free-standing monolayer 1H-MoS2 with one S vacancy in the upper face, at 4% biaxial tension (periodic sheet model, 80 atoms per supercell) was studied in HSE06+rVV10 on r2SCAN+rVV10 geometries, where its highest filled level relative to the vacuum (upper face) equals -6.14 eV and its lowest empty level relative to the vacuum (upper face) equals -5.01 eV.
Within r2SCAN+rVV10, Pd/1H-MoS2 free-standing monolayer with a four-S vacancy cluster made of two adjacent empty columns (one Pd atom) (adsorption site, 77-atom periodic sheet) is found to have a highest filled level relative to the vacuum (on the atom's side) of -5.83 eV and a lowest empty level relative to the vacuum (on the atom's side) of -5.06 eV.
Within r2SCAN+rVV10, In adatom on a free-standing 1T-ZrS2 monolayer with a nearest-neighbour S divacancy across the layer, one vacancy in the top and one in the bottom face (adsorption site, 46-atom periodic sheet) (remark: the spin state depends on the k-mesh) is found to have a highest filled level relative to the vacuum (on the atom's side) of -5.03 eV and a lowest empty level relative to the vacuum (on the atom's side) of -4.90 eV.
one Cs atom on free-standing monolayer 1H-MoS2 with one Mo vacancy (where it lands, in a periodic sheet of 80 atoms) was studied in HSE06+rVV10 on r2SCAN+rVV10 geometries, where its highest filled level relative to the vacuum (on the atom's side) equals -4.81 eV and its lowest empty level relative to the vacuum (on the atom's side) equals -4.12 eV.
Within HSE06+rVV10 on r2SCAN+rVV10 geometries, lone indium atom on a free-standing one-layer 1H-WSe2 membrane with one missing Se atom in the top face (landing site when arriving from above, periodic 80-atom sheet) is found to have a highest filled level relative to the vacuum (on the atom's side) of -4.94 eV and a lowest empty level relative to the vacuum (on the atom's side) of -3.95 eV.
Within HSE06+rVV10 on r2SCAN+rVV10 geometries, Pt adatom on a free-standing 1T-PtS2 monolayer with a nearest-neighbour S divacancy across the layer, one vacancy in the top and one in the bottom face (adsorption site, 46-atom periodic sheet) is found to have a highest filled level relative to the vacuum (on the atom's side) of -6.19 eV and a lowest empty level relative to the vacuum (on the atom's side) of -4.80 eV.
Within HSE06+rVV10 on r2SCAN+rVV10 geometries, Ir adatom on free-standing single-layer hexagonal BN with an SW defect (landing site when arriving from above, periodic 72-atom sheet) (remark: the atom heals the defect) is found to have a highest filled level relative to the vacuum (on the atom's side) of -5.49 eV and a lowest empty level relative to the vacuum (on the atom's side) of -3.21 eV.
one Cd atom on free-standing pristine monolayer 1T-SnS2 (where it lands, in a periodic sheet of 48 atoms) was studied in r2SCAN+rVV10, where its highest filled level relative to the vacuum (on the atom's side) equals -5.42 eV and its lowest empty level relative to the vacuum (on the atom's side) equals -4.75 eV.
Within HSE06+rVV10 on r2SCAN+rVV10 geometries, Ru on free-standing 1L h-BN with a V_B under +2% biaxial strain (tensile) (adsorption site, 71-atom periodic sheet) is found to have a highest filled level relative to the vacuum (on the atom's side) of -5.29 eV and a lowest empty level relative to the vacuum (on the atom's side) of -3.09 eV.
Within r2SCAN+rVV10, Cr on free-standing 1L h-BN with a V_B under +4% biaxial strain (tensile) (adsorption site, 71-atom periodic sheet) is found to have a highest filled level relative to the vacuum (on the atom's side) of -5.25 eV and a lowest empty level relative to the vacuum (on the atom's side) of -2.63 eV.
one Ru atom on free-standing pristine monolayer 1T-PtSe2 (where it lands, in a periodic sheet of 48 atoms) was studied in HSE06+rVV10 on r2SCAN+rVV10 geometries, where its highest filled level relative to the vacuum (on the atom's side) equals -5.31 eV and its lowest empty level relative to the vacuum (on the atom's side) equals -4.36 eV.
one Cs atom on unsupported monolayer h-BN with a hole formed by removing one N and its three neighbours, its 6 rim atoms replaced with O (adsorption site, 68-atom periodic sheet) was studied in HSE06+rVV10 on r2SCAN+rVV10 geometries, where its highest filled level relative to the vacuum (on the atom's side) equals -2.11 eV and its lowest empty level relative to the vacuum (on the atom's side) equals -1.78 eV.